First-principles data

- amorphous SiO2 with 4.1 OH per nm², reaction RuCpEt(CO)2 → Ru(C5H5)Et(CO)* + CO (RuCpEt(CO)2 = dicarbonyl(cyclopentadienyl)(ethyl)ruthenium) at a full inhibitor layer of acetic acid (bound by AcOH + OH* → C2H3O2* + H2O; 3.4 per nm²), less one molecule per cell,, 1.45 nm² cell: r2SCAN+rVV10 (remark: an unconfirmed saddle; one patch of a glass that a learned potential made; the slab has a lower form) transition-state Bader charge of the reacting O atom -1.46 e, transition-state Bader charge of the reacting Ru atom 0.79 e, transition-state Bader charge of the reacting C atom 1.13 e